{"compound": "Ir4As4TeSe3", "space_group": "R3", "method": "vdW-DF2", "enthalpy of mixing ΔH_mix from the P213 end members IrAsTe and IrAsSe [meV per atom]": 15.66}
{"compound": "BiSb3Se4Te2", "space_group": "Cm", "system": "sheet, 2 layers", "method": "PET-OMat-S+D3(BJ) (machine-learned potential)", "cleavage energy [J/m2]": 0.38}
{"compound": "Ca2TeF2", "space_group": "I4/mmm", "system": "La substituting for Ca, 1 in 10", "method": "MACE-MPA-0 (machine-learned potential)", "ΔE_sub [eV]": 0.60}
{"compound": "In4GaB3Sb8", "space_group": "No. 156", "method": "r²SCAN+rVV10", "theoretical bandgap energy [eV]": 0.00}
{"compound": "B20 PtAl", "system": "aluminum-site magnesium, 6.25% Mg-doped", "method": "r2SCAN", "electronic density of states near the Fermi level (within about 0.4 eV) [states/eV per atom]": 0.269}
{"compound": "wurtzstannite copper zinc silicon selenide", "system": "zinc-site antimony, 1 out of 4", "method": "r²SCAN+D3(BJ)-ATM", "remark": "doubtful: it includes the strain energy of another functional's geometry", "ΔE_sub [eV]": 2.87}
{"compound": "ZnInF5", "space_group": "No. 15", "system": "neutral fluorine vacancy defect (site 3 of 3), pure-element reservoirs, 28-atom supercell", "method": "r2SCAN", "formation energy [eV]": 4.85}
{"compound": "InGa2Sn", "space_group": "No. 129", "system": "(100) surface plane, 9.8-Å-thick slab", "method": "HSE06", "theoretical bandgap energy [eV]": 0.00}